Crystal & Symmetry & System & Functional & Remark & Result \\
\hline
F-terminated α-cristobalite SiO2(101) (4.9 F nm⁻²) & - & etch step (*O)3SiF + HCl(g) → (*O)2SiClF + *OH (HCl breaking the Si-O back bond), lateral cell size: 1.63 nm² & transition-state theory on r²SCAN+rVV10 & this method missed its lab check on barriers & log10 of the forward rate per vacant site (s⁻¹) from the gas at a reactant partial pressure of 1 Torr and 25 °C -19.4; log10 of the forward rate per vacant site (s⁻¹) from the gas at a reactant partial pressure of 1 Torr and 250 °C -10.1; log10 of the forward rate per vacant site (s⁻¹) from the gas at a reactant partial pressure of 1 Torr and 600 °C -5.1; log₁₀[k(25 °C)/s⁻¹] for reaction from the adsorbed complex -14.4; log₁₀[k(250 °C)/s⁻¹] for reaction from the adsorbed complex -3.9 \\
Nb,N-codoped polar orthorhombic HfO2 (Pca2₁) with Nb on 3.12% of cation sites and N on 1.56% of anion sites & - & zero stress, single Hf31NbO63N SQS cell, homogeneous polarization switching with polar and spacer layers interchanged & r²SCAN+rVV10 & this method missed its lab check; another path to the same state is lower; real films switch at far lower fields & intrinsic coercive field from the maximum slope of the switching path, forward 16.0 MV/cm; backward-switching intrinsic Ec, from the steepest gradient of the energy–polarization path 16.4 MV/cm \\
GaN & P63mc & Ga knock-on, hexagonal wurtzite lattice, struck atom bound to 4 nitrogen atoms, cell of 192 atoms at 0 K, knocked away from one of them at roughly 3° to the bond line, 67° from heading straight for a bonded atom and 72° from the hexagonal axis, initial line of flight missing the gallium atom 4.3 Å ahead by 1.3 Å, a single recoil of 24.8 eV & r²SCAN molecular dynamics & - & kinetic energy of the primary knock-on atom at 5.37 fs 23.60 eV; kinetic energy of the primary knock-on atom at 8.1 fs 22.57 eV; kinetic energy of the primary knock-on atom at 12.28 fs 20.80 eV; kinetic energy of the primary knock-on atom at 18.09 fs 17.84 eV; kinetic energy of the primary knock-on atom at 25.94 fs 13.20 eV; kinetic energy of the primary knock-on atom at 39.04 fs 7.31 eV \\
isolated F⁰–F⁰ atom pair & - & lowest electronic state found, classical scattering, repulsive part of the potential, vs. center-of-mass energy & scalar-relativistic LDA & not checked against measurements & elastic momentum-transfer cross section Qm at 100 eV 1.39 Å²; elastic momentum-transfer cross section Qm at 300 eV 0.796 Å²; elastic momentum-transfer cross section Qm at 1000 eV 0.352 Å²; elastic momentum-transfer cross section Qm at 3000 eV 0.128 Å² \\
the reaction MoO2(acac)2* → MoO(acac)2* + O* on Mo(110) precovered with 3.4 C2H5 per nm² & - & 1.75 nm² cell, acac: acetylacetonate & harmonic transition-state theory on RPBE//rev-vdW-DF2 & may be too fast, as any rise to the separated fragments isn't counted & log10 k_fwd (s⁻¹) at 200 °C 6.1; log10 k_fwd (s⁻¹) at 300 °C 7.3; log10 k_fwd (s⁻¹) at 400 °C 8.2; log10 of the unblocked reaction probability per gas-surface encounter at 300 °C (no blocking by the layer) -7.1 \\
amorphous In-Ga-Zn-O (In:Ga:Zn = 3:1:2) & - & In atom (bonded to 6 O at 2.04 to 2.63 Å), quenched sample no. 4, free of defects & r²SCAN with semicore states & such values missed their lab check, which had only other elements; a learned potential made the glass; the sign means little, as η is near 1 & quadrupole coupling constant C_Q of ¹¹⁵In 171 MHz \\
ZnO & - & F incorporated on the O sublattice, charge state +1, free-carrier scattering neglected, defect concentration 1 × 10²⁰ cm⁻³ & PBEsol (partly with r²SCAN force constants) + T-matrix and Boltzmann transport & the same calculation in r2SCAN missed its lab check on dopants that give free carriers; the defect's scattering is probably a little low & 300 K lattice thermal conductivity k⊥c 38.0 W m⁻¹ K⁻¹; lattice thermal conductivity along the c axis at 300 K 40.5 W m⁻¹ K⁻¹ \\
clean Si(111)-2×2 with adatoms & - & band of the symmetric Si-H stretch of SiH2 bonded to C and Si (one mode per cell) at the reacting site after the step SiH3CH3(g) → SiH2CH3* + H* (at an adatom and the nearest rest atom (bare Si and bare Si)), slab model with a cell area of 1.5 nm² & PBEsol & not checked against measurements; the product may have lower forms & surface-normal component of the infrared intensity per cell 5.7 km/mol \\
gaseous SnCl3(PMe3) & - & name: trichloro(trimethylphosphine)tin & ωB97M-V//ωB97X-D3(BJ) & not checked against measurements & adiabatic IP 6.25 eV \\
gaseous GeF3I & - & name: trifluoroiodogermane & ωB97X-D3(BJ) & - & net Hirshfeld charge on the Ge atom 0.59 e; net charge on each F atom from Hirshfeld population analysis -0.21 e; net Hirshfeld charge on the I atom 0.04 e \\
α-Al2O3 & - & N-N pair (N_{O}–N_{O}), charge 0, C1 symmetry, local vibrational mode: the only one, shared by the defect's N and N & r2SCAN & its lab check passed, but had no case like this; may lie within the host's longitudinal optical band & harmonic vibrational frequency 905 cm⁻¹; harmonic LVM frequency (defect nitrogen pair as ¹⁵N¹⁵N instead of ¹⁴N¹⁴N) 888 cm⁻¹ \\
amorphous In-Ga-Zn-O (In:Ga:Zn = 1:3:6) & - & O atom (bonded to 1 In and 3 Zn; 3.74 Å from the defect) at an O vacancy (charge 0; the missing O was bonded to 1 In, 2 Ga and 1 Zn; nearest metals Ga at 1.7 Å, Ga at 1.7 Å, Zn at 1.8 Å, In at 2.7 Å and Ga at 3.2 Å) & r2SCAN & such values missed their lab check; a learned potential made the glass & ¹⁷O C_Q 1.67 MHz; quadrupolar asymmetry 0.77 \\
amorphous InGaZnO4 of low density (5.24 g/cm³) & - & O atom (bonded to 2 In and 1 Ga at 1.89 to 2.14 Å), defect-free, quenched sample 1 & LAK on r²SCAN geometries & such values missed their lab check; a learned potential made the glass & ¹⁷O C_Q 4.38 MHz \\
monoclinic HfO2(-111) hydroxylated to 2.3 bridged and 2.3 terminal OH groups/nm² & - & surface Hf atom (bonded to 6 O, and to Cl of the adsorbate; 1.6 Å below the adsorbate-free surface's top heavy atom; one of 2 alike) beside the adsorbed product of the step O-H* + TiCl4 → O-TiCl3* + HCl, adsorbate coverage of 0.76 per nm² & PBEsol ΔSCF on r²SCAN+rVV10 geometries & its lab check passed, but had no case like this; its calibration, in a metal, may not carry over; the product may have lower forms; less sure for a transition metal in a compound & Hf 4f7/2 core ionization energy (relative to the vacuum level of the surface with no adsorbate, calibrated using one experimental peak) 21.18 eV \\
S-covered Al(110) at a coverage of 17.8 S atoms/nm², starting from the clean surface & - & removal of one surface atom as Al(g), in-plane supercell area: 0.90 nm2 & r²SCAN+rVV10 & not checked against measurements; a rebuilt layer, which a real surface needn't reach; an upper bound & energy required for removal at the least strongly held site found, any ligands being taken from the surface 4.50 eV \\
gas-phase dissociation Mo(NtBu)(OH) → Mo(NtBu) + OH & - & - & B2GP-PLYP-D3(BJ)//ωB97X-D3(BJ) & not checked against measurements; a ground state's spin is unsure; spin-contaminated & bond dissociation energy at 0 K 5.12 eV \\
acac(ads) + H2O(ads) → Hacac(ads) + OH(ads) on Ir(111) & - & Hacac: acetylacetone (enol), acac: acetylacetonate & harmonic transition-state theory on RPBE//rev-vdW-DF2 & - & base-10 logarithm of the per-site forward rate constant in s⁻¹ at 200 °C and unit coverages 6.1; base-10 logarithm of the per-site forward rate constant in s⁻¹ at 300 °C and unit coverages 7.1; base-10 logarithm of the per-site forward rate constant in s⁻¹ at 400 °C and unit coverages 7.8 \\
N-doped m-HfO2 (P21/c), 3.12% of anion sites substituted, with 1.56% compensating O vacancies & - & Hf32O61N2 cell at its equilibrium lattice parameters & r²SCAN+rVV10 & not checked against measurements & BH 208 GPa; GH 104 GPa \\
isolated S⁰–Ta⁰ atom pair & - & state: lowest found, energy reference: free atoms & scalar-relativistic CCSD(T) & not checked against measurements & two-body interaction energy at 0.45 Å separation 2251.1 eV; two-body interaction energy at 0.5 Å separation 1612.3 eV; two-body interaction energy at 0.6 Å separation 877.3 eV; two-body interaction energy at 0.7 Å separation 516.7 eV; two-body interaction energy at 0.8 Å separation 318.5 eV \\
Cu3Au-type InMg3 & - & r2SCAN-relaxed structure & LAK & - & ballistic conductance per unit area across the (001) plane 0.769 ×10¹⁵ S/m²; ballistic conductance per unit area across the (110) plane 0.788 ×10¹⁵ S/m²; ballistic conductance per unit area across the (111) plane 0.782 ×10¹⁵ S/m² \\
MgO & - & Ga incorporated on the Mg sublattice, most favourable atomic arrangement for each defect charge & r2SCAN & not checked against measurements & elastic dipole P at charge +1, Fermi level at the valence band maximum, with Pij = P δij (positive for expansion of the host) -0.5 eV \\
Hf0.5Zr0.5O2:La (Pca2₁, 6.25% cation-site substitution, 1.56% of O sites vacant for charge balance) & - & (001) epitaxial film, -2% biaxial strain, alloy modeled by one Hf15Zr15La2O63 SQS & r²SCAN+rVV10 & - & average Bader charge of La 2.13 e; average Bader charge of Hf 2.72 e; average Bader charge of Zr 2.68 e; average Bader charge of O -1.35 e \\
first intermediate in silicon nitride wet etching, modeled as aqueous Si-N hydrolysis of the Si(NH2)F2-N(SiH3)2 cluster with assistance from H3PO4 & - & 3 further explicit waters, etchant at 1 mol/L, associative path; at this point: adduct & ωB97M-V/SMD//B3LYP-D4 & - & Si-N Wiberg bond order (bond to the leaving group) 0.75; intrinsic atomic orbital (IAO) charge on the Si center 1.87 e; partial charge on the leaving nitrogen from intrinsic atomic orbital analysis -1.31 e; Wiberg bond order of the new Si–O bond 0.60 \\
non-crystalline SiBCN with 8 atom % H (represented by Si28B24N54C8H10) & - & reaction B-C + H2 → B-H + H-C of one molecule with one B-C bond, at one 1.42 Å bond picked for a low product, with the attacked B bonded to 1 N and 1 C, and the leaving C to 1 B and 2 Si at angles of 117° and 125° to the bond, at the transition state & r²SCAN+rVV10 & the glass is a bond-switching model; other bonds change too; the attacked bond doesn't fully break & attacked-B Bader charge 2.06 e; leaving C Bader charge -2.37 e; Bader effective charge of the attacking H atom from the molecule -0.39 e; Bader charge of the transferred hydrogen 0.15 e \\
the transition state of the gas-phase abstraction CrO2Cl2 + H → CrO2Cl + HCl & - & doublet path & ωB97X-D3(BJ) & - & bond-breaking Cr···Cl distance 2.11 Å; breaking-bond Cr-Cl MBO 0.99; r(H–Cl) for the bond being formed 2.01 Å; Mayer bond order (MBO) of the H–Cl bond being formed 0.15 \\
dissociation of Al(CH3CH(CH3)O)Cl* into AlCl* and CH3CH(CH3)O* on Al-terminated γ-TiAl(110) & - & - & RPBE//rev-vdW-DF2 & this method puts whole depositions too far uphill & reaction energy with each species adsorbed separately 0.37 eV \\
atomic Si adsorbed on Co/Si-terminated CoSi(100) precovered with 16.2 Si per nm² & - & periodic surface cell of 1.17 square nanometres & RPBE//rev-vdW-DF2 & the same calculation in rev-vdW-DF2 missed its lab check on clean surfaces; the surface itself rearranges; the layer rearranges into a lower form than its reference; the layer is metastable & ΔE_form (ref. SiH4(g) and H2(g)) -0.37 eV; change in adsorbate binding energy from the clean surface (positive = weakened, negative = strengthened) -0.32 eV \\
the gas-phase oxygen transfer WOCl4 + CO → WCl4 + CO2 & - & - & ωB97X-D3(BJ) & - & activation entropy at 298 K and 1 bar relative to the separated reactants on the singlet surface -151.6 J/(mol K); ΔZPVE from the separated reactants to the singlet TS 6.1 kJ mol⁻¹ \\
hydroxylated monoclinic ZrO2(001), with 7.5 bridging OH per nm² & - & etch step *Zr + *OH + HF(g) → *Zr-F + H2O(g) (HF turning OH into H2O), 1.07 nm² cell & ωB97M-V//r²SCAN+rVV10 & not checked against measurements & ΔE_ads before reaction (negative if bound) -0.47 eV; E_rxn, isolated reactants to isolated products -0.28 eV; energy of the adsorbed product state with respect to the separated reactants -0.80 eV \\
isolated Ag⁰–Sb⁰ atom pair & - & lowest-lying state found, unrestricted orbitals & scalar-relativistic r²SCAN & - & ⟨S²⟩ at 2.4 Å 2.01 \\
anatase cell of 16 TiO2 units in which indium replaces 2 of the titanium atoms and 1 oxygen atom is missing & - & lowest-energy ordering sampled, stress-free Pm structure & HSE06 on r²SCAN+rVV10 geometries & not checked against measurements & computed electronic band gap 3.81 eV \\
bare TiN(100) slab & - & reaction [C2H6N]* + Ru(PhEt)(Et-chd) → [C2H6N]Ru(PhEt)* + Et-chd (Ru(PhEt)(Et-chd) = (1-ethyl-1,4-cyclohexadiene)(ethylbenzene)ruthenium) at a full inhibitor layer of bis(dimethylamino)dimethylsilane (bound by SiMe2(NMe2)2 → SiC4H12N* + C2H6N*; 1.1 per nm²), 10 Pa gas pressure, 1.78 nm² cell & transition-state theory on optB88-vdW//r²SCAN+rVV10 & not checked against measurements; from a constrained structure, not a true saddle; its electronic state is in doubt; with estimated vibrations & log10 of the rate constant from the adsorbed state in s⁻¹ at 250 °C -15.0 \\